Simulation summary

Compound  Space group  Case  Functional  Remark  Result
gas-phase MoO₂Br₂···Si(OH)₂(OSiH₃)₂ prereaction complex leading to MoO(OSi(OH)(OSiH₃)₂)(OH)Br₂  -  singlet; second reactant: a molecular model of a geminal silanol; surface modeled: silica  ωB97X-D3(BJ)  -  entropy at 298 K and 1 bar relative to the separated reactants -196.1 J/(mol K); Mo-O distance (additional bond between the two reactants) 2.44 Å; Mo-O Mayer bond order (additional bond between the two reactants) 0.22; total Hirshfeld charge on the first reactant's atoms -0.04 e
P21/c HfO₂ with 9.38% of the cations replaced by Ga and 9.38% by P  -  σ = 0, single SQS configuration, Hf₂₆Ga₃P₃O₆₄  r²SCAN+rVV10  -  monoclinic angle 101 degrees; volume per cation site 34.24 Å³
baddeleyite-type HfO₂  -  substitutional gold on the hafnium site (Au_Hf), M_tot = 0 μ_B at q = -1, M_tot = 1 μ_B at q = -2  HSE06 hybrid DFT  the host also self-traps holes; such energies were too low in their lab check  vertical emission energy if radiative (hole capture at charge -2) 2.05 eV; vertical photoionization energy (hole release from charge -1) 4.78 eV
ferroelectric SrBi₂Ta₂O₉  -  substitutional gallium on the bismuth site (Ga_Bi), each chemical potential set to the energy per atom of the pure element  rev-vdW-DF2 with HSE06 band edges  not checked against measurements  formation energy with Fermi level in mid gap -0.11 eV; most stable charge with Fermi level in mid gap 0.00 e
C at the Σ5 (310)[001] symmetric tilt grain boundary in bcc Mo  -  interstitial, 3.19 solute atoms per nm²  r²SCAN + Landauer transport  this method missed its lab check on pure metals' clean boundaries; the solute changed the boundary's structure  specific resistance added to the clean boundary's 0.381 fΩ m²; specific resistance 1.05 fΩ m²; mean electron reflection probability 56.2 %; Landauer conductance per area 0.5370 ×10¹⁵ S/m²
bare (110)-oriented tungsten surface  -  ordered monolayer of the thiol C11H22S (R-SH → RS* + ½ H2, R = undec-10-enyl), molecular coverage 4.04 nm⁻², 2 per periodic cell  optB88-vdW on rev-vdW-DF2 geometries  not checked against measurements  reaction energy per molecule (from the uncoated surface and the gas, negative if favourable) -3.47 eV
gas-phase reaction Ga(dmamp) → Ga + dmamp  -  dmamp: 1-dimethylamino-2-methyl-2-propoxo  a collision-limit estimate on ωB97M(2)//PBE0-D3(BJ)  not checked against measurements  log10 of an upper bound on the high-pressure rate constant in s⁻¹ (200 °C) -31.2; log10 of an upper bound on the high-pressure rate constant in s⁻¹ (300 °C) -22.7; log10 of an upper bound on the high-pressure rate constant in s⁻¹ (400 °C) -16.7
amorphous InGaZnO₄  -  O atom (bonded to 3 Ga; 2.89 Å from the defect) at an O vacancy holding one H (charge +1; as H on metal; the missing O was bonded to 1 In, 1 Ga and 1 Zn; nearest metals Ga at 1.8 Å, Zn at 2.1 Å, In at 2.4 Å, Zn at 3.0 Å and Ga at 3.5 Å)  r2SCAN meta-GGA  not checked against measurements; a learned potential made the glass; includes a lasting rearrangement of the glass; without the cell's charged background, about 0.2 eV higher per unit of positive charge; with the core hole its sign may differ  initial-state O 1s binding-energy shift (relative to its element's mean in the defect-free film) 0.76 eV; initial-state O 1s binding-energy shift (relative to the same atom without the defect) 0.02 eV
amorphous oxide with a metal composition of In:Ga:Zn = 3:1:2  -  Ga atom (neighbours O at 1.83, 1.85 and 1.86 Å; nearest metal Ga at 3.10 Å; 1.73 Å from the defect) with the most spin in its sphere at an O vacancy (charge +1; the missing O was bonded to 2 In and 1 Ga; nearest metals Ga at 1.7 Å, In at 2.1 Å, In at 2.4 Å, Ga at 3.4 Å and Zn at 3.5 Å)  LAK on r²SCAN geometries  a learned potential made the glass; this form is never the stable one in HSE06  net s spin on the atom (in its PAW sphere) 0.092 electrons; net p spin on the atom (in its PAW sphere) 0.092 electrons; net d spin on the atom (in its PAW sphere) 0.005 electrons
layered hexagonal (held flat) ZnO with Mg on 50% of the cation sites  -  clamped to the wurtzite phase's (0001) plane at +3% biaxial strain, one quasi-random Zn24Mg24O48 cell  DFT-LDA  not checked against measurements  energy relative to the wurtzite film 28.6 meV per formula unit
4H-SiC  -  complex of a nitrogen interstitial and substitutional nitrogen on the carbon site (Nᵢ–N_C), 4H polytype, charge +1, spin 1/2, on the quasi-cubic site of C, about Cs symmetry, nucleus: Si with 1 N at 1.72 Å and 3 C at 1.84 to 1.90 Å, 2.51 Å from the atom with the most spin  PBEsol on HSE06 geometries  the isotropic part lacks core polarization  isotropic ²⁹Si hyperfine coupling a -75.3 MHz; axial ²⁹Si hyperfine coupling b (A∥ = a + 2b) -4.47 MHz
α-quartz SiO₂  P3₂21, no. 154  complex of substitutional fluorine on the oxygen site and substitutional carbon on the silicon site (F_O–C_Si), charge +1, C1 symmetry, local vibrational mode: the highest of 4  PBEsol at r²SCAN's lattice  its lab check passed, but had no case like this  harmonic wavenumber 1518 cm-1